DFT results

r2SCAN-D4//ωB97X-D3(BJ) predicts that the gas-phase dissociative ionization e⁻ + WO2S → WO2 + S⁺ + 2 e⁻ (remark: not checked against measurements) has a thermodynamic threshold energy at 0 K of 15.01 eV. ωB97M-V//ωB97X-D3(BJ) gives the reaction (CF3)2C=CH2(g) + e⁻ → CF3C(CF2)CH2⁻(g) + F(g) (parent molecule: hexafluoroisobutene) (remark: not checked against measurements) a thermodynamic threshold energy at 0 K of 3.67 eV. r2SCAN-D4//ωB97X-D3(BJ) gives the gas-phase dissociative ionization e⁻ + AsH2(OSiMe3) → AsH(OSiMe3)⁺ + H + 2 e⁻ (remark: not checked against measurements) a thermodynamic threshold energy at 0 K of 10.54 eV. B2GP-PLYP-D3(BJ)//ωB97X-D3(BJ) predicts that the gas-phase DEA reaction MoF5Cl + e⁻ → MoF5⁻ + Cl (remark: not checked against measurements) has a thermodynamic threshold energy at 0 K of -1.09 eV.